Computed values

When Mg₂Ag₃Zn (Cmmm) is calculated with DFT-r2SCAN, the wavelength (dip in reflectance) is 590 nm and the reflectance (dip in reflectance) is 53 %.